wurtzite AlN, complex formed by an O-for-N substitution and a S-for-N substitution (O_N–S_N), charge +1, spin 1/2, about C1 symmetry, nucleus: Al with 2 N at 1.86 to 1.87 Å, 1 O at 1.97 Å and 1 S at 2.28 Å, with the most spin by r2SCAN on HSE06 geometries (remark: this charge is never the stable one; the isotropic part lacks core polarization) -> a_iso(²⁷Al) 406 MHz, axial part b of the aluminum-27 hyperfine interaction (A∥ = A_iso + 2b) 30.2 MHz
alpha-Al2O3 [R-3c], interstitial Ta, charge -1, spin 1, about C1 symmetry, nucleus: Al with 3 O at 1.78 to 1.90 Å, 2.61 Å from the atom with the most spin by HSE06 (remark: this charge is never the stable one; the ground state is unsure; the isotropic part lacks core polarization) -> a_iso(²⁷Al) 45.8 MHz, axial part b of the aluminum-27 hyperfine interaction (A∥ = A_iso + 2b) 6.48 MHz